When Ta₄SeS (P4mm) is calculated with r²SCAN+rVV10, the monolayer strain on release from the crystal is 0.0 %, the bulk layer spacing d is 9.62 Å and the min. interlayer contact length is 3.49 Å.
We ran r²SCAN+rVV10 on Cd3ZnBr8 (R-3m) and found that its monolayer strain on release from the crystal is 0.0 %, its bulk layer spacing d is 6.28 Å and its min. interlayer contact length is 3.84 Å.
When In₃TeBr₇ (Cm) is calculated with r²SCAN+rVV10, the monolayer strain on release from the crystal is 0.0 %, the bulk layer spacing d is 6.37 Å and the min. interlayer contact length is 3.76 Å.
When SrCaRhGa (R3m) is calculated with r²SCAN+rVV10, the monolayer strain on release from the crystal is 1.4 %, the bulk layer spacing d is 7.71 Å and the min. interlayer contact length is 4.43 Å.
When Sr₂CuAg (R3m) is calculated with r²SCAN+rVV10, the monolayer strain on release from the crystal is 0.2 %, the bulk layer spacing d is 7.70 Å and the min. interlayer contact length is 4.49 Å.
When SrCu (R-3m) is calculated with r²SCAN+rVV10, the monolayer strain on release from the crystal is 0.2 %, the bulk layer spacing d is 7.74 Å and the min. interlayer contact length is 4.50 Å.
We ran r²SCAN+rVV10 on Sr₆IrPt (Amm2) and found that its monolayer strain on release from the crystal is 0.0 %, its bulk layer spacing d is 6.94 Å and its min. interlayer contact length is 4.32 Å.
We ran r²SCAN+rVV10 on SrIrSi (P4/nmm) and found that its monolayer strain on release from the crystal is -0.2 %, its bulk layer spacing d is 8.64 Å and its min. interlayer contact length is 4.40 Å.
We ran r²SCAN+rVV10 on BaSrRhGa (R3m) and found that its monolayer strain on release from the crystal is 1.3 %, its bulk layer spacing d is 8.47 Å and its min. interlayer contact length is 4.86 Å.
When Co₂SbTe₂ (P6₃/mmc) is calculated with r²SCAN+rVV10, the monolayer strain on release from the crystal is -1.3 %, the bulk layer spacing d is 8.09 Å and the min. interlayer contact length is 3.64 Å.
We ran r²SCAN+rVV10 on BiNiTe (P3m1) and found that its monolayer strain on release from the crystal is -0.5 %, its bulk layer spacing d is 5.33 Å and its min. interlayer contact length is 3.58 Å.
When Bi₂InTe₄ (R3̄m) is calculated with r²SCAN+rVV10, the monolayer strain on release from the crystal is -0.6 %, the bulk layer spacing d is 14.12 Å and the min. interlayer contact length is 3.85 Å.
We ran r²SCAN+rVV10 on SrAu2Bi4 (Cmmm) and found that its monolayer strain on release from the crystal is -2.0 %, its bulk layer spacing d is 9.44 Å and its min. interlayer contact length is 3.91 Å.
We ran r²SCAN+rVV10 on Ba₈IrPt₃ (R3̄m) and found that its monolayer strain on release from the crystal is 0.0 %, its bulk layer spacing d is 7.32 Å and its min. interlayer contact length is 4.78 Å.
We ran r²SCAN+rVV10 on InGaSeS (P-3m1) and found that its monolayer strain on release from the crystal is -0.2 %, its bulk layer spacing d is 8.13 Å and its min. interlayer contact length is 3.77 Å.
When ScCl₃ (R3̄) is calculated with r²SCAN+rVV10, the monolayer strain on release from the crystal is 0.3 %, the bulk layer spacing d is 5.86 Å and the min. interlayer contact length is 3.66 Å.
We ran r²SCAN+rVV10 on Na₂ZrCl₆ (R3̄) and found that its monolayer strain on release from the crystal is 0.0 %, its bulk layer spacing d is 5.75 Å and its min. interlayer contact length is 3.68 Å.
When Ca2CuZn (R3m) is calculated with r²SCAN+rVV10, the monolayer strain on release from the crystal is 0.6 %, the bulk layer spacing d is 7.12 Å and the min. interlayer contact length is 4.12 Å.
We ran r²SCAN+rVV10 on CrTiV₂O₁₀ (P4̄m2) and found that its monolayer strain on release from the crystal is -0.8 %, its bulk layer spacing d is 4.12 Å and its min. interlayer contact length is 2.54 Å.